Task: estimate the r2SCAN+rVV10 result for perovskite PrScO3 (stress-free, space group Pnma, pseudocubic axes a ≤ b ≤ c) (remark: this method missed its lab check).
Answer: soft TO mode frequency for E ∥ a 157 cm⁻¹, soft-mode wavenumber along b 173 cm⁻¹, soft-mode frequency along the c axis 173 cm⁻¹, fractional soft-mode contribution to ε_ion along a 0.52, soft-mode share of the b-axis lattice permittivity 0.28 and fraction of the c-axis ionic permittivity due to the soft mode 0.28

Task: estimate the DFT-LDA result for TiO2 in the anatase structure ((001) film at +3% biaxial strain, space group P41212, the ideal anatase cell's axes a ≤ b) (remark: the same calculation in r2SCAN+rVV10 missed its lab check; r2SCAN+rVV10 missed a lab check of how strain shifts anatase's soft mode).
Answer: soft TO mode frequency for E ∥ a 163 cm⁻¹, soft-mode wavenumber along b 163 cm⁻¹, soft-mode frequency along the c axis 120 cm⁻¹, fractional soft-mode contribution to ε_ion along a 0.96, soft-mode share of the b-axis lattice permittivity 0.96 and fraction of the c-axis ionic permittivity due to the soft mode 0.12

Q: What does r2SCAN+rVV10 give for rutile-phase TiO2 containing 2 Sb in place of Ti and 2 N in place of O per 8 formula units (lowest-energy atomic arrangement found, Imm2 after optimization at zero stress, referred to ideal rutile axes a ≤ b) (remark: this method missed its lab check; functionals disagree on whether it's polar; the cell is polar, so this may be a frozen ferroelectric's response; undoped rutile TiO2 comes out much too soft)?
A: The soft TO mode frequency for E ∥ a is 25 cm⁻¹, the soft-mode wavenumber along b is 25 cm⁻¹, the soft-mode frequency along the c axis is 142 cm⁻¹, the fractional soft-mode contribution to ε_ion along a is 0.80, the soft-mode share of the b-axis lattice permittivity is 0.80 and the fraction of the c-axis ionic permittivity due to the soft mode is 0.15.

Q: What does GGA-PBEsol give for rutile TiO2 ((110) film strained 50% of the way to the lattice of SnO2, space group Ima2, the ideal rutile cell's axes a ≤ b) (remark: the same calculation in r2SCAN+rVV10 missed its lab check; the cell is polar, so this may be a frozen ferroelectric's response; its symmetry isn't settled; r2SCAN+rVV10 missed a lab check of how strain shifts anatase's soft mode; undoped rutile TiO2 comes out much too soft)?
A: The soft TO mode frequency for E ∥ a is 112 cm⁻¹, the soft-mode wavenumber along b is 112 cm⁻¹, the soft-mode frequency along the c axis is 29 cm⁻¹, the fractional soft-mode contribution to ε_ion along a is 0.75, the soft-mode share of the b-axis lattice permittivity is 0.75 and the fraction of the c-axis ionic permittivity due to the soft mode is 0.61.

Task: estimate the DFT-LDA result for La-doped anatase TiO2 with 1 La on the Ti sublattice and 1 H at interstitial sites per 8 f.u. (lowest-energy configuration found, zero stress, space group P1, axes of the ideal anatase cell with a ≤ b) (remark: the same calculation in r2SCAN+rVV10 missed its lab check; the cell is polar, so this may be a frozen ferroelectric's response).
Answer: soft TO mode frequency for E ∥ a 130 cm⁻¹, soft-mode wavenumber along b 262 cm⁻¹, soft-mode frequency along the c axis 256 cm⁻¹, fractional soft-mode contribution to ε_ion along a 0.20, soft-mode share of the b-axis lattice permittivity 0.18 and fraction of the c-axis ionic permittivity due to the soft mode 0.17

Q: What does DFT-LDA give for (Al + V)-doped rutile TiO2 (16-f.u. cell, Ti sites substituted with 1 Al and 1 V) (most stable ordering identified (Cm), optimized at zero stress, undistorted rutile axes labeled so that a ≤ b) (remark: the same calculation in r2SCAN+rVV10 missed its lab check; the cell is polar, so this may be a frozen ferroelectric's response; undoped rutile TiO2 comes out much too soft)?
A: The soft TO mode frequency for E ∥ a is 91 cm⁻¹, the soft-mode wavenumber along b is 91 cm⁻¹, the soft-mode frequency along the c axis is 71 cm⁻¹, the fractional soft-mode contribution to ε_ion along a is 0.21, the soft-mode share of the b-axis lattice permittivity is 0.21 and the fraction of the c-axis ionic permittivity due to the soft mode is 0.11.

Q: What does DFT-LDA give for perovskite SrTiO3 with 1 Zr for Ti in 4 formula units ((111) film at -2% biaxial strain, space group P1, pseudocubic axes a ≤ b ≤ c) (remark: the same calculation in r2SCAN+rVV10 missed its lab check; for one orientation of the dopants; the cell is polar, so this may be a frozen ferroelectric's response; r2SCAN+rVV10 missed a lab check of how strain shifts anatase's soft mode; omits the quantum motion that keeps real SrTiO3 non-polar)?
A: The soft TO mode frequency for E ∥ a is 67 cm⁻¹, the soft-mode wavenumber along b is 67 cm⁻¹, the soft-mode frequency along the c axis is 141 cm⁻¹, the fractional soft-mode contribution to ε_ion along a is 0.38, the soft-mode share of the b-axis lattice permittivity is 0.10 and the fraction of the c-axis ionic permittivity due to the soft mode is 0.32.

Task: estimate the DFT-LDA result for rutile TiO2 with 1 Mg for Ti and 1 O vacancy in 16 formula units (lowest arrangement found, stress-free, space group Cm, the ideal rutile cell's axes a ≤ b) (remark: the same calculation in r2SCAN+rVV10 missed its lab check; undoped rutile TiO2 comes out much too soft).
Answer: soft TO mode frequency for E ∥ a 70 cm⁻¹, soft-mode wavenumber along b 70 cm⁻¹, soft-mode frequency along the c axis 64 cm⁻¹, fractional soft-mode contribution to ε_ion along a 0.31, soft-mode share of the b-axis lattice permittivity 0.31 and fraction of the c-axis ionic permittivity due to the soft mode 0.52